amorphous Si3N4 with 4.3 NH2 and 4.3 NH per nm², carrying the product of Ru(tmm)(CO)3 → Ru(tmm)(CO)2* + CO, H2 adsorbed, 1.16 nm² cell
functional: transition-state theory on ωB97M-V//r2SCAN+rVV10
remark: not checked against measurements; one patch of a glass that a learned potential made; the slab has a lower form
log10 of the rate constant of molecular desorption in s⁻¹ (150 °C): 12.8
log10 of the rate constant of molecular desorption in s⁻¹ (250 °C): 12.9
log10 of the rate constant of molecular desorption in s⁻¹ (350 °C): 12.9
log10 of the rate constant of molecular desorption in s⁻¹ (450 °C): 12.9

amorphous SiO2 with a methylated surface, used as a model of SiOCH, having 2.8 Si-CH3 and 1.4 OH per square nanometer, HfCl4 adsorbed on a full inhibitor layer of (dimethylamino)trimethylsilane (bound by SiMe3(NMe2) + H* → SiC3H9* + C2H7N; 0.7 per nm²), 1.45 nm² cell
functional: transition-state theory on rev-vdW-DF2//r2SCAN+rVV10
remark: not checked against measurements; one patch of a glass that a learned potential made; the slab may have a lower form; with estimated vibrations
log10 of the rate constant of molecular desorption in s⁻¹ (150 °C): 12.9

bare Ru(0001) surface, tricarbonyl(trimethylenemethane)ruthenium adsorbed on a full inhibitor layer of 3-hexyne (bound by hexyne → C6H9* + ½ H2; 3.2 per nm²), less one molecule per cell,, 1.57 nm² cell
functional: transition-state theory on r2SCAN+rVV10
remark: not checked against measurements; with estimated vibrations
log10 of the rate constant of molecular desorption in s⁻¹ (150 °C): 12.4

amorphous Al2O3 film surface with an areal OH density of 7.2/nm², tetrakis(dimethylamido)hafnium adsorbed on a full inhibitor layer of acetic acid (bound by AcOH + OH* → C2H3O2* + H2O; 5.4 per nm²), less one molecule per cell,, 1.11 nm² cell
functional: transition-state theory on r2SCAN+rVV10
remark: not checked against measurements; one patch of a glass that a learned potential made; the reference layer relaxed to a lower form; the slab has a lower form; with estimated vibrations
log10 of the rate constant of molecular desorption in s⁻¹ (150 °C): 11.3

pristine (100) surface of TiN, tricarbonyl(cycloheptatriene)molybdenum adsorbed on a full inhibitor layer of butylphosphonic acid (bound by BuPO3H2 → PC4H10O3* + ½ H2; 5.6 per nm²), 1.78 nm² cell
functional: transition-state theory on optB88-vdW//r2SCAN+rVV10
remark: not checked against measurements; with estimated vibrations
log10 of the rate constant of molecular desorption in s⁻¹ (150 °C): 12.4

amorphous TiO2 with 4.1 OH per nm², tetrakis(dimethylamido)hafnium adsorbed on a full inhibitor layer of (dimethylamino)trimethylsilane (bound by SiMe3(NMe2) + H* → SiC3H9* + C2H7N; 3.4 per nm²), 1.46 nm² cell
functional: transition-state theory on HSE06-D3(BJ)//r2SCAN+rVV10
remark: not checked against measurements; one patch of a glass that a learned potential made; with estimated vibrations
log10 of the rate constant of molecular desorption in s⁻¹ (150 °C): 11.9

bare W(110) surface, bis(tert-butylimido)bis(dimethylamido)molybdenum adsorbed on a full inhibitor layer of (dimethylamino)trimethylsilane (bound by SiMe3(NMe2) → SiC5H14N* + ½ H2; 2.0 per nm²), 1.48 nm² cell
functional: transition-state theory on optB88-vdW//r2SCAN+rVV10
remark: not checked against measurements; its electronic state is in doubt; with estimated vibrations
log10 of the rate constant of molecular desorption in s⁻¹ (150 °C): 9.7
log10 of the rate constant of molecular desorption in s⁻¹ (250 °C): 11.6
log10 of the rate constant of molecular desorption in s⁻¹ (350 °C): 12.9

amorphous HfO2 film surface with an areal OH density of 6.7/nm², full inhibitor layer of trimethylamine (bound by NMe3 → NMe3*), 1.19 nm² cell, 1.7 molecules per nm²
functional: transition-state theory on HSE06-D3(BJ)//r2SCAN+rVV10
remark: r2SCAN+rVV10 missed its lab check on layers' densities and losses; one more molecule would fit; one patch of a glass that a learned potential made; this layer may not form
log10 of the rate constant of molecular desorption in s⁻¹ (150 °C): 10.5
log10 of the rate constant of molecular desorption in s⁻¹ (250 °C): 11.8
log10 of the rate constant of molecular desorption in s⁻¹ (350 °C): 12.7

amorphous Si2N2O with surface coverages of 1.7 nm⁻² for NH2, 3.4 nm⁻² for OH and 3.4 nm⁻² for NH, tricarbonyl(trimethylenemethane)ruthenium adsorbed on a full inhibitor layer of (dimethylamino)trimethylsilane (bound by SiMe3(NMe2) + H* → SiC3H9* + C2H7N; 2.5 per nm²), 1.18 nm² cell
functional: transition-state theory on optB88-vdW//r2SCAN+rVV10
remark: not checked against measurements; one patch of a glass that a learned potential made; the slab has a lower form; with estimated vibrations
log10 of the rate constant of molecular desorption in s⁻¹ (150 °C): 11.7
log10 of the rate constant of molecular desorption in s⁻¹ (250 °C): 12.8

Cl/Si(100)-(2×1) at one Cl per dimer atom, (tert-butyl)phosphine adsorbed, 1.18 nm² cell
functional: transition-state theory on optB88-vdW//r2SCAN+rVV10
remark: not checked against measurements
log10 of the rate constant of molecular desorption in s⁻¹ (150 °C): 12.5

hydroxylated m-ZrO2(-111) with 4.5 bridging OH/nm², H2 adsorbed on a full inhibitor layer of aniline (bound by aniline + OH* → C6H6N* + H2O; 2.3 per nm²), 1.33 nm² cell
functional: transition-state theory on rev-vdW-DF2//r2SCAN+rVV10
remark: r2SCAN+rVV10 missed its lab check on layers' densities and losses
log10 of the rate constant of molecular desorption in s⁻¹ (350 °C): 13.1
log10 of the rate constant of molecular desorption in s⁻¹ (450 °C): 13.0

Cu2O(100) with bridging OH at an areal density of 5.6/nm², standing in for copper's native oxide, bis(ethylcyclopentadienyl)ruthenium adsorbed on a full inhibitor layer of acetic acid (bound by AcOH + OH* → C2H3O2* + H2O; 5.6 per nm²), 1.43 nm² cell
functional: transition-state theory on HSE06-D3(BJ)//r2SCAN+rVV10
remark: not checked against measurements; with estimated vibrations
log10 of the rate constant of molecular desorption in s⁻¹ (150 °C): 11.8

bare Cu(111) surface, Si2Cl6 adsorbed on a full inhibitor layer of butanethiol (bound by BuSH → C4H9S* + ½ H2; 6.1 per nm²), less one molecule per cell,, 1.48 nm² cell
functional: transition-state theory on r2SCAN+rVV10
remark: not checked against measurements; with estimated vibrations
log10 of the rate constant of molecular desorption in s⁻¹ (250 °C): 12.7